First-principles data

* α-cristobalite SiO2(101) with 4.9 single silanols per nm², reaction O-H* + SiMe3(NMe2) → O-SiMe2(NMe2)* + CH4 (first ligand exchange), 1.63 nm² cell: rev-vdW-DF2//r2SCAN+rVV10 (remark: r2SCAN+rVV10 missed its lab check on barriers; a higher saddle may lie on the way) activation energy from the adsorbed state 1.94 eV, apparent activation energy (TS relative to the separated reactants) 1.02 eV, backward barrier from the adsorbed products 2.82 eV
* Si0.5Ge0.5(100)-(2×1), with one H on each dimer atom, reaction Ge-H* + Ge2H6 → Ge-GeH3* + GeH4, 1.22 nm² cell: ωB97M-V//r2SCAN+rVV10 (remark: r2SCAN+rVV10 missed its lab check on barriers; one random arrangement of the alloy) activation barrier from the adsorbed state 2.75 eV, apparent barrier (transition state vs. separated reactants) 2.25 eV
* Si(111) with every top Si atom bearing a single H, etch step (*Si)GeHF2 → *SiF + GeHF(g) (GeHF leaving), surface area of 1.15 nm² per cell: HSE06-D3(BJ)//r2SCAN+rVV10 (remark: r2SCAN+rVV10 missed its lab check on barriers) activation energy 1.40 eV
* β-Si3N4(0001) with 6.0 F and 6.0 NH per nm², ligand transfer F* + HCl → Cl* + HF, which hands Cl to a top Si atom (originally bonded to 3 N and 1 F), 1.50 nm² cell: HSE06-D3(BJ)//r2SCAN+rVV10 (remark: r2SCAN+rVV10 missed its lab check on barriers) activation energy from the adsorbed state 2.18 eV, energy of the transition state relative to the isolated reactants 1.90 eV, backward barrier from the adsorbed product state 1.63 eV, overall barrier height with desorption, max(E_j − E_i) for state j after state i 2.18 eV